| Compound | Symmetry | Theory | Remark | Mixing energy relative to In<sub>3</sub>AlAs<sub>4</sub> and Ga<sub>3</sub>AlAs<sub>4</sub> in the I-42m structure [meV/atom] |
|---|---|---|---|---|
| InGa2AlAs4 | C2 | DFT (LDA) | doubtful: it includes the strain energy of another functional's geometry | 5.794 |